Simulation summary

## substitutional Mo on the Zr site in amorphous Zr₄₁Si₁₁N₄₈, unweighted average over sites
DFT-r2SCAN results
remark: a learned potential made the glass
Bader charge of Mo: 1.44 e
Bader volume of Mo: 13.8 Å³
magnetic moment of Mo: 0.0 μB
distance from Mo to its nearest atom: 1.97 Å

## the reaction CCHCH2CHCCHCH2CO* + O* → CCHCH2CHCCCH2CO* + OH* on Ir(111)
rev-vdW-DF2 results
remark: not checked against measurements
reaction energy (each species adsorbed separately): 0.20 eV

## aqueous cleavage of the Si-O bond of Si(OH)-O at a bridgehead of the cage Si(OSiH2O)3SiH (a cluster model of SiO2) by HF2⁻, 3 additional explicit water molecules, 1 M etchant, associative mechanism
r2SCAN-D4/SMD//B3LYP-D4 results
remark: this method missed its lab check; the change with temperature is unreliable
log10 of the Eyring rate per bond in s⁻¹ (80 °C, 1 mol/L of etchant): 5.4

## alpha-quartz silicon(IV) oxide, gold dopant on a silicon site (Au(Si)), charge -2, spin 1/2, about C1 symmetry, nucleus: O with 1 Si at 1.56 Å and 1 Au at 2.22 Å, 2.22 Å from the atom with the most spin
PBEsol on HSE06 geometries results
isotropic ¹⁷O hyperfine coupling a: -72.6 MHz
axial ¹⁷O hyperfine coupling b (A∥ = a + 2b): -25.4 MHz
net spin on the atom (in its Voronoi cell): 0.164 electrons